## amorphous In-Ga-Zn oxide (In:Ga:Zn = 3:1:1), In atom (bonded to 4 O and 1 H; to 5 O without the defect; 1.99 Å from the defect) at an O vacancy holding one H (charge +1; as H on metal; the missing O was bonded to 2 In and 1 Ga; nearest metals Ga at 1.8 Å, In at 2.1 Å, In at 2.6 Å, In at 3.2 Å and In at 3.7 Å)
LAK on r2SCAN geometries results
remark: such values missed their lab check, which had only other elements; a learned potential made the glass
¹¹⁵In quadrupolar coupling constant C_Q: -290 MHz

## amorphous In-Ga mixed oxide with a molar In-to-Ga ratio of 2:1, In atom (bonded to 6 O at 2.07 to 2.42 Å), non-defective cell, melt-quench realization 5
HSE06 on r2SCAN geometries results
remark: such values missed their lab check, which had only other elements; a learned potential made the glass
¹¹⁵In quadrupolar coupling constant C_Q: 177 MHz

## a-InGaZnO (In:Ga:Zn = 3:2:1), In atom (bonded to 6 O; to 5 O without the defect; 3.02 Å from the defect) at an O vacancy (charge 0; the missing O was bonded to 3 In; nearest metals In at 1.9 Å, In at 1.9 Å, In at 2.5 Å, In at 3.0 Å and Ga at 3.4 Å)
r2SCAN meta-GGA results
remark: such values missed their lab check, which had only other elements; a learned potential made the glass
¹¹⁵In quadrupolar coupling constant C_Q: 383 MHz
electric field gradient asymmetry parameter: 0.34

## In2O3 with an amorphous structure, In atom (bonded to 5 O; 3.18 Å from the defect) at interstitial H (charge +1; as a hydroxyl; nearest metals In at 2.6 Å, In at 2.7 Å, In at 2.8 Å, In at 2.9 Å and In at 2.9 Å)
LAK on r2SCAN geometries results
remark: such values missed their lab check, which had only other elements; a learned potential made the glass
¹¹⁵In quadrupolar coupling constant C_Q: -312 MHz

## amorphous In-Zn mixed oxide with a molar In-to-Zn ratio of 2:1, In atom (bonded to 5 O; 3.12 Å from the defect) at interstitial H (charge +1; as a hydroxyl; nearest metals Zn at 2.4 Å, Zn at 2.5 Å, Zn at 2.5 Å, In at 2.8 Å and Zn at 2.9 Å)
LAK on r2SCAN geometries results
remark: such values missed their lab check, which had only other elements; a learned potential made the glass
¹¹⁵In quadrupolar coupling constant C_Q: 190 MHz

## a-InGaZnO (In:Ga:Zn = 10:1:1), In atom (bonded to 6 O; 2.60 Å from the defect) at an O vacancy holding two H (charge +2; as one H on metal and a hydroxyl; the missing O was bonded to 2 In and 1 Ga; nearest metals Ga at 1.8 Å, In at 2.0 Å, In at 2.3 Å, In at 3.2 Å and In at 3.5 Å)
r2SCAN meta-GGA results
remark: such values missed their lab check, which had only other elements; a learned potential made the glass
¹¹⁵In quadrupolar coupling constant C_Q: -115 MHz
electric field gradient asymmetry parameter: 0.76

## amorphous In-Ga oxide (In:Ga = 3:1), In atom (with a share of the trapped electrons; neighbours O at 2.23, 2.27, 2.32, 2.35 and 2.39 Å; nearest metal In at 2.86 Å; 1.78 Å from the defect) at an O vacancy with one H 3.2 Å away (charge -1; as H on metal; the missing O was bonded to 4 In; the metals nearest to the vacant site are In at 1.8 Å, In at 1.8 Å, In at 2.4 Å, In at 3.8 Å and In at 3.8 Å)
LAK on r2SCAN geometries results
remark: such values missed their lab check, which had only other elements; a learned potential made the glass; metals trap two of the electrons, and in HSE06 such forms are almost never as stable as charge +1
¹¹⁵In quadrupolar coupling constant C_Q: -172 MHz
electric field gradient asymmetry parameter: 0.68

## amorphous In-Zn oxide (In:Zn = 5:1), In atom (bonded to 6 O at 2.09 to 2.50 Å), defect-free, quenched sample 6
r2SCAN meta-GGA results
remark: such values missed their lab check, which had only other elements; a learned potential made the glass
¹¹⁵In quadrupolar coupling constant C_Q: -241 MHz
electric field gradient asymmetry parameter: 0.60